When a sheet of BiSb3Te6 is calculated with LDA, the ΔH_f is -0.08 eV/atom.